Computed values

compound, system, functional, remark, "change in the vacuum level from the unmodified surface, with potentials aligned deep in the slab [eV]"
"GaN(10-10), with one F on each top Ga and one H on each top N, after replacing 3.0 N per nm² by 3 F each", 0.99 nm² cell, rev-vdW-DF2//r²SCAN+rVV10, "a rebuilt layer, which a real surface needn't reach", 0.41